Calculated properties

r2SCAN+rVV10 run on BaCuAu (P63/mmc) finished: density = 8.50 g/cm³, energy above competing phases = 70 meV/atom, cohesive energy = 3.82 eV/atom, states at Fermi level = 0.36 per eV per atom
r2SCAN meta-GGA run on orthorhombic Ir3ZnB2 (Pmmm) finished: density = 15.52 g/cm³, energy above competing phases = 58 meV/atom, cohesive energy = 6.09 eV/atom, states at Fermi level = 0.42 per eV per atom
r2SCAN+rVV10 run on Li8HgCd3Cl16 (P2/m) finished: density = 3.25 g/cm³, energy above competing phases = 10 meV/atom, cohesive energy = 3.14 eV/atom
r2SCAN+rVV10 run on RbTe2O4Cl (P4/mmm) finished: density = 5.41 g/cm³, energy above competing phases = 191 meV/atom, cohesive energy = 3.54 eV/atom
r2SCAN meta-GGA run on cubic ZnNH (P213) finished: density = 3.83 g/cm³, cohesive energy = 3.09 eV/atom
r2SCAN+rVV10 run on orthorhombic Rb2PdAs2 (Cmcm) finished: density = 4.73 g/cm³, energy above competing phases = -82 meV/atom, cohesive energy = 3.06 eV/atom
r2SCAN+rVV10 run on orthorhombic Cs2PdAs2 (Cmcm) finished: density = 5.23 g/cm³, energy above competing phases = -74 meV/atom, cohesive energy = 3.08 eV/atom
r2SCAN+rVV10 run on orthorhombic CsPbCl3 (Pnma) finished: density = 4.29 g/cm³, energy above competing phases = 10 meV/atom, cohesive energy = 3.39 eV/atom [observed: density = 4.24 g/cm³ (orthorhombic, 298 K)]
r2SCAN+rVV10 run on B20 RuGe finished: density = 10.19 g/cm³, energy above competing phases = 3 meV/atom, cohesive energy = 5.66 eV/atom
r2SCAN meta-GGA run on monoclinic CsPaO3 (C2/m) finished: density = 6.22 g/cm³, energy above competing phases = 46 meV/atom, cohesive energy = 6.37 eV/atom
r2SCAN meta-GGA run on orthorhombic ScPtZn (Pnma) finished: density = 9.82 g/cm³, energy above competing phases = 26 meV/atom, cohesive energy = 4.70 eV/atom, states at Fermi level = 0.48 per eV per atom
r2SCAN meta-GGA run on Cu3HgGaS4 (Cm) finished: density = 5.70 g/cm³, energy above competing phases = 97 meV/atom, cohesive energy = 3.34 eV/atom